Q: What does BEEF-vdW on rescaled rev-vdW-DF2 geometries give for subsurface nitrogen occupying an interstitial position in Nb(110) (most stable subsurface site within 2.15 Å of the surface, 1.6 N per nm²) (remark: the same calculation in rev-vdW-DF2 missed its lab check on pure metals)?
A: The E_abs(N) vs. NH₃(g) − 3/2 H₂(g) (exothermic if < 0) is -1.14 eV and the relative energy (on-surface nitrogen taken as zero) is 0.50 eV.

Task: estimate the r2SCAN+rVV10 on rescaled rev-vdW-DF2 geometries result for subsurface interstitial O under the stepped Ir(211) surface (1.4 O atoms/nm², most stable site 2.15 to 4.3 Å deep) (remark: the same calculation in rev-vdW-DF2 missed its lab check on pure metals).
Answer: energy change on absorbing O from H₂O(g) and releasing H₂(g) (negative if energetically favourable) 4.43 eV and relative energy (on-surface oxygen taken as zero) 4.66 eV

Q: What does BEEF-vdW on rescaled rev-vdW-DF2 geometries give for subsurface interstitial P under the Si-terminated IrSi(011) surface (axes b < a < c, 1.3 P atoms/nm², most stable site up to 2.15 Å deep) (remark: the same calculation in rev-vdW-DF2 missed its lab check on pure metals; a host atom moved far off its site; metastable, as a structure with a displaced host atom lies over 1 eV lower)?
A: The E_abs(P) vs. PH₃(g) − 3/2 H₂(g) (exothermic if < 0) is 1.41 eV and the relative energy (on-surface phosphorus taken as zero) is 2.11 eV.

Task: estimate the RPBE on rescaled rev-vdW-DF2 geometries result for subsurface oxygen occupying an interstitial position in Rh(100) (most stable subsurface site within 2.15 Å of the surface, 1.7 O per nm²) (remark: the same calculation in rev-vdW-DF2 missed its lab check on pure metals).
Answer: energy change on absorbing O from H₂O(g) and releasing H₂(g) (negative if energetically favourable) 2.99 eV and relative energy (on-surface oxygen taken as zero) 2.34 eV

Task: estimate the RPBE on rescaled rev-vdW-DF2 geometries result for subsurface interstitial O under the Ni/Si-terminated NiSi(010) surface (axes b < a < c, 1.7 O atoms/nm², most stable site up to 2.15 Å deep) (remark: the same calculation in rev-vdW-DF2 missed its lab check on pure metals).
Answer: energy change on absorbing O from H₂O(g) and releasing H₂(g) (negative if energetically favourable) 2.14 eV and relative energy (on-surface oxygen taken as zero) 2.97 eV

Task: estimate the RPBE on rescaled rev-vdW-DF2 geometries result for subsurface interstitial B under the ferromagnetic Ni(111) surface (2.1 B atoms/nm², most stable site 2.15 to 4.3 Å deep) (remark: the same calculation in rev-vdW-DF2 missed its lab check on pure metals).
Answer: E_abs(B) vs. BH₃(g) − 3/2 H₂(g) (exothermic if < 0) -0.61 eV and relative energy (on-surface boron taken as zero) -0.36 eV

Task: estimate the RPBE on rescaled rev-vdW-DF2 geometries result for S at a subsurface interstitial site of the Si/Ti-terminated TiSi(210) surface (axes b < c < a, 1.0 S atoms/nm², most stable site up to 2.15 Å deep) (remark: the same calculation in rev-vdW-DF2 missed its lab check on pure metals; metastable, as a structure with a displaced host atom lies over 1 eV lower).
Answer: energy change on absorbing S from H₂S(g) and releasing H₂(g) (negative if energetically favourable) 2.17 eV and relative energy (on-surface sulfur taken as zero) 3.74 eV

Q: What does r2SCAN+rVV10 on rescaled rev-vdW-DF2 geometries give for subsurface sulfur occupying an interstitial position in Pd(100) (1.6 S atoms/nm², lowest-energy site 2.15–4.3 Å below the surface) (remark: the same calculation in rev-vdW-DF2 missed its lab check on pure metals)?
A: The energy change on absorbing S from H₂S(g) and releasing H₂(g) (negative if energetically favourable) is 0.03 eV and the relative energy (on-surface sulfur taken as zero) is 2.68 eV.

Q: What does RPBE on rescaled rev-vdW-DF2 geometries give for O absorbed interstitially beneath the Si-terminated (021) surface of C49 TiSi₂ (axes a < c < b, 1.2 O atoms/nm², most stable site 2.37 to 4.73 Å deep) (remark: the same calculation in rev-vdW-DF2 missed its lab check on pure metals; the real surface would probably be partly covered by its own adatoms)?
A: The energy change on absorbing O from H₂O(g) and releasing H₂(g) (negative if energetically favourable) is 2.08 eV and the relative energy (on-surface oxygen taken as zero) is 3.00 eV.